Tl2W6Te3S3 (P-62m, #189) | r2SCAN | shear modulus G: 22 GPa | Young's modulus: 55 GPa
Sb2C6PF9 (Pm, #6) | r2SCAN+rVV10 | shear modulus G: 30 GPa | Young's modulus: 74 GPa
OsIrB2 (P-6m2) | r2SCAN | shear modulus G: 129.2 GPa | Young's modulus: 345 GPa
Zr2Be2S (P-6m2, #187) | r2SCAN | shear modulus G: 73 GPa | Young's modulus: 184 GPa
VCr2ReB4 (Imm2, #44) | PBE | shear modulus G: 213 GPa | Young's modulus: 521 GPa
U (elemental uranium) (Cmcm, #63) | r2SCAN | shear modulus G: 121.8 GPa | Young's modulus: 292 GPa; vs experimental value: shear modulus = 86 GPa (298 K), Young's modulus = 207 GPa (polycrystal, 298 K, annealed)
spinel magnesium chromite | r2SCAN+U | shear modulus G: 77 GPa | Young's modulus: 202 GPa
Ti3In (Pm-3m) | r2SCAN | shear modulus G: 42 GPa | Young's modulus: 111 GPa
SrCdSn (P63mc, #186) | r2SCAN | shear modulus G: 29.6 GPa | Young's modulus: 72 GPa
Y3Mg3NiSi2 (P-62m) | r2SCAN | shear modulus G: 53 GPa | Young's modulus: 128 GPa
KSc(CO3)2 (R-3) | r2SCAN+rVV10 | shear modulus G: 28 GPa | Young's modulus: 71 GPa
TbB4 (P4/mbm) | PBE | shear modulus G: 144.9 GPa | Young's modulus: 343 GPa
PdAuSn3Bi3 (R3m, #160) | r2SCAN | shear modulus G: 15 GPa | Young's modulus: 40 GPa
SrRu3Ir3As4 (P-6m2, #187) | PBE | shear modulus G: 80 GPa | Young's modulus: 212 GPa
MgPd2Ga (Fm-3m) | PBE | shear modulus G: 29 GPa | Young's modulus: 80 GPa
Al4CO4 (Cmc21) | r2SCAN | shear modulus G: 73.1 GPa | Young's modulus: 186 GPa
Ba3Tb2O5I2 (I4/mmm, #139) | r2SCAN+rVV10 | shear modulus G: 30 GPa | Young's modulus: 75 GPa
monoclinic RbTaO3 (C2/m) | r2SCAN | shear modulus G: 29 GPa | Young's modulus: 78 GPa
Sr3CaN2I2 (Cm) | r2SCAN | shear modulus G: 28.5 GPa | Young's modulus: 71 GPa
Cr3AlB2 (Pmm2) | r2SCAN | shear modulus G: 158 GPa | Young's modulus: 368 GPa
ordered Rb0.5Li0.5Br (Cmcm, #63) | r2SCAN+rVV10 | shear modulus G: 8 GPa | Young's modulus: 21 GPa
Au2O3 (Fdd2) | r2SCAN+rVV10 | shear modulus G: 46 GPa | Young's modulus: 123 GPa
Na4O(OH)2 (C2/m, #12) | r2SCAN+rVV10 | shear modulus G: 15 GPa | Young's modulus: 40 GPa
MgTa2S4 (Pnnm, #58) | r2SCAN | shear modulus G: 64 GPa | Young's modulus: 158 GPa
Y3Pt2AgIn3 (P-62m, #189) | r2SCAN | shear modulus G: 44 GPa | Young's modulus: 115 GPa
NaHS (sodium sulfhydrate) (P3112, #151) | r2SCAN | shear modulus G: 6.4 GPa
MgPdPtCu (I4/mmm, #139) | r2SCAN | shear modulus G: 52 GPa | Young's modulus: 140 GPa
KCd4Bi3 (P4/mmm, #123) | r2SCAN | shear modulus G: 5 GPa | Young's modulus: 15 GPa
Zr3Ta5V16 (P-43m, #215), non-spin-polarized | r2SCAN | shear modulus G: 12.2 GPa | Young's modulus: 35.7 GPa
WMnB (P-62m, #189) | PBE | shear modulus G: 181 GPa | Young's modulus: 455 GPa
Ni3Ga4 (P4/mmm, #123) | r2SCAN | shear modulus G: 53.9 GPa | Young's modulus: 145 GPa
Hf2WRe3 (P63/mmc, #194) | PBE | shear modulus G: 74 GPa | Young's modulus: 201 GPa